Formula & Symmetry & Case & Theory & Remark & Result \\
\hline
CoNiCu & P3m1, trigonal & ε_[11$\bar{2}$0] = -2.4%, uniaxial & GGA-PBE & - & magnetic moment 0.72 μ_B/atom \\
Si$_4$C$_3$Ge & Cm, monoclinic & ε_[100] = -3%, uniaxial & GGA-PBEsol & doubtful & strain energy 10.49 meV atom⁻¹ \\